Calculated properties

Calculations on CaF2-type NiSi2 with phonons alone in r2SCAN, at 300 K yield an electron mean free path at 300 K of 14.0 nm.